DFT results

crystal	case	theory	remark	enthalpy relative to the separated reactants at 298 K [kJ/mol]
reactant-side complex (gas-phase protolysis, MoO2(OH)Br + H2O → MoO2(OH)2 + HBr)	singlet	PW6B95-D3(BJ)//ωB97X-D3(BJ)	not checked against measurements	-36.4
product complex in the MoO(SiCl3)F3 + HF silylation channel of the gas-phase MoOF4 + SiHCl3 reaction	singlet	ωB97M-V//ωB97X-D3(BJ)	not checked against measurements	65.0
pre-reactive complex for gas-phase ligand exchange between HfHF3 and AlH3 to form HfH2F2 and AlH2F	singlet	r²SCAN-D4//ωB97X-D3(BJ)	not checked against measurements	-147.1
product complex of the gas-phase protolysis Ru(MeCp)2 + HCl → Ru(MeCp)Cl + MeCpH	singlet; MeCpH: 1-methylcyclopentadiene	PW6B95-D3(BJ)//ωB97X-D3(BJ)	not checked against measurements	44.9
reactant complex of the gas-phase protolysis Rh(hfac)(CO)2 + N2H4 → Rh(NH2NH)(CO)2 + Hhfac	singlet; Hhfac: hexafluoroacetylacetone (enol), hfac: hexafluoroacetylacetonate	PBE0-D3(BJ)//ωB97X-D3(BJ)	not checked against measurements	-31.0
reactant-side complex (gas-phase protolysis, SiF4 + (CH3)2NNH2 → SiF3NHN(CH3)2 + HF)	singlet	PBE0-D3(BJ)//ωB97X-D3(BJ)	not checked against measurements	-47.5
the product complex of the gas-phase ligand exchange W(CH3)Cl4 + Al(CH3)3 → W(CH3)2Cl3 + Al(CH3)2Cl	doublet	ωB97M-V//ωB97X-D3(BJ)	not checked against measurements; strong spin-orbit coupling is left out	-137.5
reactant complex of the gas-phase ligand exchange B(CH3)3 + SiH3N(CH3)2 → B(CH3)2(N(CH3)2) + SiH3CH3	singlet	PW6B95-D3(BJ)//ωB97X-D3(BJ)	not checked against measurements	-40.0
product complex of the gas-phase abstraction Rh(Me-amd)(CO)2 + F → Rh(CH3NC(CH3)NCH2)(CO)2 + HF	doublet; Me-amd: N,N'-dimethylacetamidinate	PW6B95-D3(BJ)//ωB97X-D3(BJ)	not checked against measurements	-256.3
ligand-exchange intermediate for ScCl3(g) + Ga(CH3)3(g) → Sc(CH3)Cl2(g) + Ga(CH3)2Cl(g)	singlet, with both the old and the new bonds	ωB97M-V//ωB97X-D3(BJ)	not checked against measurements	-118.9
product complex of the gas-phase ligand exchange Nb(N(CH3)2)5 + BH3 → NbH(N(CH3)2)4 + BH2N(CH3)2	singlet	ωB97M-V//ωB97X-D3(BJ)	not checked against measurements	-177.5
intermediate of the gas-phase silylation Pt(CH3)2(cod) + SiH2Cl2 → Pt(SiHCl2)(CH3)(cod) + CH4	singlet, whose only reacting bonds are the old Pt-C and the new Pt-Si; cod: 1,5-cyclooctadiene	r²SCAN-D4//ωB97X-D3(BJ)	not checked against measurements	-18.4
intermediate of the gas-phase protolysis SiH(N(CH3)2)3 + HI → SiHI(N(CH3)2)2 + HN(CH3)2	singlet, whose only reacting bonds are the old Si-N and the new H-N	r²SCAN-D4//ωB97X-D3(BJ)	not checked against measurements	-67.3
TaH2I3···SiH3I product complex formed by gas-phase ligand exchange between TaHI4 and SiH4	singlet	PW6B95-D3(BJ)//ωB97X-D3(BJ)	not checked against measurements	35.4
the reactant complex of the gas-phase ligand exchange MoOF4 + Al(C2H5)3 → MoO(C2H5)F3 + Al(C2H5)2F	singlet	PW6B95-D3(BJ)//ωB97X-D3(BJ)	not checked against measurements	-42.4
the reactant complex of the gas-phase ligand exchange Pt(CH2CHCH2)2 + BH3 → PtH(CH2CHCH2) + BH2CH2CHCH2	singlet	r²SCAN-D4//ωB97X-D3(BJ)	not checked against measurements	-57.2
reactant-side complex (gas-phase protolysis, RuCl2(CO)3 + CH3OH → Ru(CH3O)Cl(CO)3 + HCl)	singlet	PW6B95-D3(BJ)//ωB97X-D3(BJ)	not checked against measurements	-113.4
Hf(CH3)2I2···Al(CH3)2I product complex formed by gas-phase ligand exchange between Hf(CH3)I3 and Al(CH3)3	singlet	PBE0-D3(BJ)//ωB97X-D3(BJ)	not checked against measurements	-62.0
NbH3F2···AlH2F product complex formed by gas-phase ligand exchange between NbH2F3 and AlH3	singlet	PBE0-D3(BJ)//ωB97X-D3(BJ)	not checked against measurements	-168.9
the product complex of the gas-phase ligand exchange ScBr3 + TiCl4 → ScBr2Cl + TiBrCl3	singlet	ωB97M-V//ωB97X-D3(BJ)	not checked against measurements	-75.2
post-abstraction complex for VCl4 + CH3 → VCl3 + CH3Cl (gas phase)	triplet	ωB97M-V//ωB97X-D3(BJ)	not checked against measurements	-177.7
encounter complex of the gas-phase protolysis SnCl2 + CH3CH(CH3)OH → Sn(CH3CH(CH3)O)Cl + HCl	singlet	r²SCAN-D4//ωB97X-D3(BJ)	not checked against measurements	-80.9
pre-reactive complex for gas-phase ligand exchange between SnCl2 and SiH(CH3)3 to form SnHCl and SiCl(CH3)3	singlet	PW6B95-D3(BJ)//ωB97X-D3(BJ)	not checked against measurements	-38.6
pre-reactive complex for gas-phase ligand exchange between IrCl3 and SiH(CH3)3 to form IrHCl2 and SiCl(CH3)3	triplet	r²SCAN-D4//ωB97X-D3(BJ)	not checked against measurements; strong spin-orbit coupling is left out	-148.5